Simulation summary

| compound | case | method | remark | result |
|---|---|---|---|---|
| a-InZnO (In:Zn = 1:1) | O atom (bonded to 3 In and 1 Zn at 2.05 to 2.20 Å), sample 2, generated by quenching, no defect introduced | r2SCAN meta-GGA | such values missed their lab check; a learned potential made the glass | nuclear quadrupole coupling constant C_Q of ¹⁷O 1.27 MHz; EFG tensor asymmetry 0.24 |
| reduced-density amorphous InGaZnO4 (ρ = 5.53 g cm⁻³) | O atom (of a hydroxyl; neighbours In at 2.13 Å (which has 6 O), In at 2.13 Å (5 O); H at 0.972 Å; 0.97 Å from the defect) at interstitial H (charge +1; as a hydroxyl; nearest metals In at 2.6 Å, In at 2.7 Å, Zn at 2.8 Å, Zn at 3.0 Å and In at 3.1 Å) | r2SCAN meta-GGA | such values missed their lab check; a learned potential made the glass | nuclear quadrupole coupling constant C_Q of ¹⁷O -6.60 MHz; EFG tensor asymmetry 0.82 |
| a-InGaO (In:Ga = 3:1) | O atom (bonded to 4 In; 2.88 Å from the defect) at an O vacancy holding one H (charge +1; as H on metal; the missing O was bonded to 3 In and 1 Ga; nearest metals Ga at 1.8 Å, In at 2.3 Å, In at 2.4 Å, In at 2.8 Å and In at 3.7 Å) | LAK on r²SCAN geometries | such values missed their lab check; a learned potential made the glass | nuclear quadrupole coupling constant C_Q of ¹⁷O -2.43 MHz |
| a-In–Ga–Zn–O with cation ratio In:Ga:Zn = 3:2:1 | O atom (bonded to 2 In and 1 Ga; 3.35 Å from the defect) at an O vacancy (charge 0; the missing O was bonded to 2 In and 1 Ga; nearest metals In at 1.8 Å, In at 2.3 Å, Ga at 2.6 Å, Ga at 3.0 Å and Ga at 3.3 Å) | HSE06 on r²SCAN geometries | such values missed their lab check; a learned potential made the glass; it may ionize in a larger cell | nuclear quadrupole coupling constant C_Q of ¹⁷O 5.97 MHz |
| amorphous In2O3 | O atom (bonded to 4 In at 2.03 to 2.21 Å), defect-free, quenched sample 1 | HSE06 on r²SCAN geometries | such values missed their lab check; a learned potential made the glass | nuclear quadrupole coupling constant C_Q of ¹⁷O -2.60 MHz |
| a-InGaO (In:Ga = 1:1) | O atom (bonded to 2 In and 1 Ga; 2.52 Å from the defect) at interstitial H (charge -1; as a hydroxyl; nearest metals Ga at 2.4 Å, Ga at 2.5 Å, Ga at 2.5 Å, Ga at 2.8 Å and In at 2.9 Å) | r2SCAN meta-GGA | such values missed their lab check; a learned potential made the glass; it may ionize in a larger cell; metals trap two of the electrons, and in HSE06 such forms are almost never as stable as charge +1; includes a lasting rearrangement of the glass | nuclear quadrupole coupling constant C_Q of ¹⁷O 4.99 MHz; EFG tensor asymmetry 0.21 |
| a-In–Ga–Zn–O with cation ratio In:Ga:Zn = 3:1:2 | O atom (bonded to 2 In and 1 Ga at 1.84 to 2.21 Å), sample 2, generated by quenching, no defect introduced | r²SCAN with semicore states | such values missed their lab check; a learned potential made the glass; the sign means little, as η is near 1 | nuclear quadrupole coupling constant C_Q of ¹⁷O -3.60 MHz |
| a-In–Ga–Zn–O with cation ratio In:Ga:Zn = 5:1:3 | O atom (bonded to 2 In, 1 Ga and 1 Zn at 2.03 to 2.18 Å), sample 3, generated by quenching, no defect introduced | r²SCAN with semicore states | such values missed their lab check; a learned potential made the glass | nuclear quadrupole coupling constant C_Q of ¹⁷O -2.42 MHz |
| a-GaZnO (Ga:Zn = 1:2) | O atom (of a hydroxyl; neighbours Zn at 2.06 Å (which has 4 O), Zn at 2.21 Å (4 O), Zn at 2.30 Å (5 O); H at 0.973 Å; 0.97 Å from the defect) at interstitial H (charge +1; as a hydroxyl; nearest metals Zn at 2.5 Å, Zn at 2.5 Å, Zn at 2.7 Å, Zn at 2.9 Å and Zn at 3.2 Å) | LAK on r²SCAN geometries | such values missed their lab check; a learned potential made the glass; includes a lasting rearrangement of the glass | nuclear quadrupole coupling constant C_Q of ¹⁷O -6.43 MHz; EFG tensor asymmetry 0.37 |
| a-In–Ga–Zn–O with cation ratio In:Ga:Zn = 3:1:1 | O atom (bonded to 2 In and 1 Zn; 3.55 Å from the defect) at interstitial H (charge -1; as H on metal; nearest metals In at 1.9 Å, In at 2.1 Å, In at 2.9 Å, In at 3.2 Å and In at 3.7 Å) | HSE06 on r²SCAN geometries | such values missed their lab check; a learned potential made the glass; usually not the lowest form at this charge; includes a lasting rearrangement of the glass | nuclear quadrupole coupling constant C_Q of ¹⁷O 5.44 MHz |
| a-In–Ga–Zn–O with cation ratio In:Ga:Zn = 2:1:1 | O atom (bonded to 1 In, 1 Ga and 1 Zn; to 2 In, 1 Ga and 1 Zn without the defect; 2.46 Å from the defect) at an O vacancy holding one H (charge +1; as H on metal; the missing O was bonded to 1 In, 1 Ga and 1 Zn; nearest metals Ga at 1.7 Å, Zn at 2.1 Å, In at 2.1 Å, In at 3.6 Å and In at 3.8 Å) | HSE06 on r²SCAN geometries | such values missed their lab check; a learned potential made the glass | nuclear quadrupole coupling constant C_Q of ¹⁷O 4.42 MHz |
| a-In–Ga–Zn–O with cation ratio In:Ga:Zn = 2:2:1 | O atom (bonded to 1 In, 1 Ga and 1 Zn; 3.89 Å from the defect) at interstitial H (charge +1; as a hydroxyl; nearest metals Ga at 2.4 Å, In at 2.5 Å, Ga at 2.5 Å, Zn at 2.6 Å and Ga at 2.9 Å) | LAK on r²SCAN geometries | such values missed their lab check; a learned potential made the glass | nuclear quadrupole coupling constant C_Q of ¹⁷O 3.49 MHz |
| amorphous In-Ga-Zn oxide (In:Ga:Zn = 4:2:3) | O atom (bonded to 1 In and 2 Ga at 1.84 to 2.21 Å), defect-free, quenched sample 1 | r²SCAN with semicore states | such values missed their lab check; a learned potential made the glass | nuclear quadrupole coupling constant C_Q of ¹⁷O -4.79 MHz |
| a-In–Ga–Zn–O with cation ratio In:Ga:Zn = 1:3:6 | O atom (bonded to 1 In, 1 Ga and 2 Zn; 2.89 Å from the defect) at an O vacancy holding two H (charge +2; as one H on metal and a hydroxyl; the missing O was bonded to 1 Ga and 3 Zn; nearest metals Ga at 1.8 Å, Zn at 2.1 Å, Zn at 2.3 Å, Zn at 2.8 Å and Zn at 3.3 Å) | LAK on r²SCAN geometries | such values missed their lab check; a learned potential made the glass; the structure isn't a minimum in HSE06 | nuclear quadrupole coupling constant C_Q of ¹⁷O 2.77 MHz |
| a-In–Ga–Zn–O with cation ratio In:Ga:Zn = 1:1:2 | O atom (bonded to 1 Ga and 3 Zn; 2.79 Å from the defect) at an O vacancy holding two H (charge +2; as one H on metal and a hydroxyl; the missing O was bonded to 1 In, 1 Ga and 2 Zn; nearest metals In at 2.0 Å, Zn at 2.2 Å, Zn at 2.4 Å, Ga at 2.6 Å and Zn at 3.5 Å) | LAK on r²SCAN geometries | such values missed their lab check; a learned potential made the glass; includes a lasting rearrangement of the glass; the sign means little, as η is near 1 | nuclear quadrupole coupling constant C_Q of ¹⁷O -3.14 MHz |
| am-Ga2O3 | O atom (bonded to 3 Ga; 2.62 Å from the defect) at interstitial H (charge +1; as a hydroxyl; nearest metals Ga at 2.2 Å, Ga at 2.3 Å, Ga at 2.6 Å, Ga at 2.9 Å and Ga at 2.9 Å) | LAK on r²SCAN geometries | such values missed their lab check; a learned potential made the glass; includes a lasting rearrangement of the glass | nuclear quadrupole coupling constant C_Q of ¹⁷O 4.75 MHz |
| a-In–Ga–Zn–O with cation ratio In:Ga:Zn = 5:1:6 | O atom (bonded to 3 In and 1 Zn; 3.59 Å from the defect) at interstitial H (charge -1; as a hydroxyl; nearest metals Zn at 2.5 Å, In at 2.6 Å, In at 2.6 Å, Ga at 2.7 Å and Zn at 2.9 Å) | LAK on r²SCAN geometries | such values missed their lab check; a learned potential made the glass; it may ionize in a larger cell; metals trap two of the electrons, and in HSE06 such forms are almost never as stable as charge +1; the sign means little, as η is near 1 | nuclear quadrupole coupling constant C_Q of ¹⁷O 2.41 MHz |
| a-In–Ga–Zn–O with cation ratio In:Ga:Zn = 1:3:2 | O atom (bonded to 1 In, 2 Ga and 1 Zn at 1.85 to 2.43 Å), sample 2, generated by quenching, no defect introduced | r2SCAN meta-GGA | such values missed their lab check; a learned potential made the glass | nuclear quadrupole coupling constant C_Q of ¹⁷O 3.10 MHz; EFG tensor asymmetry 0.78 |
| a-In–Ga–Zn–O with cation ratio In:Ga:Zn = 2:1:2 | O atom (bonded to 2 Ga and 1 Zn at 1.79 to 1.99 Å), sample 4, generated by quenching, no defect introduced | r2SCAN meta-GGA | such values missed their lab check; a learned potential made the glass | nuclear quadrupole coupling constant C_Q of ¹⁷O -4.54 MHz; EFG tensor asymmetry 0.83 |